First-principles data

Crystal, Space group, System, Functional, Result
Cd1 Pb3 Se4, #38, P = 1 GPa, LDA (VWN), calculated Eg^dir 0.593 eV
C4H7I2NS2, #9, P = 10 GPa, HSE06+D3(BJ), calculated Eg^dir 3.111 eV; hole effective mass (harmonic mean over directions) 1.454 m0